Simulation summary

hexagonal Ti₂Se (P6₃/mmc, no. 194), at the lattice parameters of Hf₂Se / LAK / electronic DOS in a window of about ±0.2 eV centered on the Fermi energy: 0.892 states/eV per atom